Calculated properties

formula, case, theory, remark, E_ads of the molecule (negative = bound) [eV]
amorphous HfO2 with 6.7 OH per nm², "tetrakis(dimethylamido)hafnium adsorbed on a full inhibitor layer of trimethoxy(propyl)silane (bound by Si(nPr)(OMe)3 + H* → SiC5H13O2* + CH4O; 2.5 per nm²), 1.19 nm² cell", rev-vdW-DF2//r2SCAN+rVV10, not checked against measurements; one patch of a glass that a learned potential made, -0.58
a-Si₃N₄ surface bearing 4.3 NH₂ groups and 4.3 NH groups per nm², "MoO2Cl2 adsorbed on a full inhibitor layer of benzoic acid (bound by PhCOOH + NH2* → C7H5O2* + NH3; 4.3 per nm²), 1.16 nm² surface unit cell", rev-vdW-DF2//r2SCAN+rVV10, not checked against measurements; one patch of a glass that a learned potential made; the slab has a lower form, -0.34
clean (0001) facet of Ru, "MoCl5 adsorbed on a full inhibitor layer of (dimethylamino)trimethylsilane (bound by SiMe3(NMe2) → SiC5H14N* + ½ H2; 1.9 per nm²), less one molecule per cell,, 1.57 nm² surface unit cell", optB88-vdW//r2SCAN+rVV10, not checked against measurements, -5.37
clean (110) facet of W, "(tert-butylimido)tris(dimethylamido)tantalum adsorbed, 1.13 nm² surface unit cell", optB88-vdW//r2SCAN+rVV10, not checked against measurements, -4.01
a-Al₂O₃ with an OH site density of 7.2 sites/nm², "trimethylaluminium adsorbed on a full inhibitor layer of aniline (bound by aniline + OH* → C6H6N* + H2O; 4.5 per nm²), 1.11 nm² surface unit cell", rev-vdW-DF2//r2SCAN+rVV10, not checked against measurements; one patch of a glass that a learned potential made; the slab has a lower form, -0.38
amorphous SiO2 with 4.1 OH per nm², "HfCl4 adsorbed on a full inhibitor layer of bis(dimethylamino)dimethylsilane (bound by SiMe2(NMe2)2 + H* → SiC4H12N* + C2H7N; 2.1 per nm²), less one molecule per cell,, 1.45 nm² cell", ωB97M-V//r2SCAN+rVV10, not checked against measurements; one patch of a glass that a learned potential made; the reference layer relaxed to a lower form; the slab has a lower form, -1.40
amorphous TiO2 with 4.1 OH per nm², "tetrakis(dimethylamido)hafnium adsorbed on a full inhibitor layer of aniline (bound by aniline + OH* → C6H6N* + H2O; 2.7 per nm²), 1.46 nm² cell", rev-vdW-DF2//r2SCAN+rVV10, not checked against measurements; one patch of a glass that a learned potential made, -1.92
clean (111) facet of Cu, "HfCl4 adsorbed on a full inhibitor layer of iodoethane (bound by EtI → C2H5* + I*; 2.7 per nm²), less one molecule per cell,, 1.48 nm² surface unit cell", optB88-vdW//r2SCAN+rVV10, not checked against measurements, -1.08
bare C54 TiSi₂(001) surface, "MoCl5 adsorbed on a full inhibitor layer of (dimethylamino)trimethylsilane (bound by SiMe3(NMe2) → SiC3H9* + C2H6N*; 1.3 per nm²), 1.57 nm² surface unit cell", rev-vdW-DF2//r2SCAN+rVV10, not checked against measurements; includes a rearrangement of the surface; the slab has a lower form, -6.43
clean (110) facet of Mo, "MoCl5 adsorbed on a full inhibitor layer of CF3COOH (bound by CF3COOH → C2OF3* + O* + ½ H2; 3.9 per nm²), less one molecule per cell,, 1.54 nm² surface unit cell", r2SCAN+rVV10, "not checked against measurements; the inhibitors move aside, over an unknown barrier", -2.51
amorphous Ta2O5 with 4.7 OH per nm², "tricarbonyl(trimethylenemethane)ruthenium adsorbed on a full inhibitor layer of trimethoxy(propyl)silane (bound by Si(nPr)(OMe)3 + H* → SiC5H13O2* + CH4O; 1.6 per nm²), 1.27 nm² cell", r2SCAN+rVV10, not checked against measurements; one patch of a glass that a learned potential made; the slab has a lower form, -0.70
a-Si₂N₂O with mixed termination (1.7 NH₂ + 3.4 OH + 3.4 NH per nm²), "PH3 adsorbed, 1.18 nm² surface unit cell", rev-vdW-DF2//r2SCAN+rVV10, not checked against measurements; one patch of a glass that a learned potential made; the slab has a lower form, -0.31
clean (0001) facet of Co, "tetrakis(dimethylamido)titanium adsorbed, 0.84 nm² surface unit cell", RPBE//r2SCAN+rVV10, not checked against measurements; crowded by its periodic images, 1.43
"TiN (100), bare", "1-octanethiol adsorbed, 1.78 nm² surface unit cell", optB88-vdW//r2SCAN+rVV10, not checked against measurements, -1.56